First-principles data

TlAgZn14S16 [P-4m2] was studied in r2SCANh, where its ΔEf equals -0.91 eV atom⁻¹.
Hf3ZrC3N [R3m, rhombohedral] was studied in r²SCAN, where its ΔEf equals -1.33 eV atom⁻¹.
Within r²SCAN, Ti9C6Bi2 [P-31m, trigonal] is found to have a ΔEf of -0.77 eV atom⁻¹.
technetium aluminum germanide (Tc9Al10Ge8) [I4mm, tetragonal] was studied in r²SCAN, where its ΔEf equals -0.46 eV atom⁻¹.
potassium copper aluminum arsenide (KCu6AlAs2) [R-3m, rhombohedral] was studied in r²SCAN, where its ΔEf equals -0.22 eV atom⁻¹.
Within r²SCAN, Mo2Sn30Ge15Si15Bi2 [P1, triclinic] is found to have a ΔEf of 0.21 eV atom⁻¹.
Hg2(SH)SCl [P21/m, monoclinic] was studied in HSE06+D3, where its ΔEf equals -0.34 eV atom⁻¹.
intermetallic Nb7MoCo8Sn8 [F-43m, cubic] was studied in r²SCAN, where its ΔEf equals -0.22 eV atom⁻¹.
Within r²SCAN, protactinium scandium carbide (Pa2Sc6C7) [Fm-3m, cubic] is found to have a ΔEf of -0.63 eV atom⁻¹.
Within HSE06, wurtzstannite Cu2MnGeSe4 is found to have a ΔEf of -0.54 eV atom⁻¹.
intermetallic Tm2ZrNi2 [C2/m, monoclinic] was studied in r²SCAN, where its ΔEf equals -0.36 eV atom⁻¹.
Within r2SCAN+rVV10, SrYO [C2/m] is found to have a ΔEf of -2.10 eV atom⁻¹.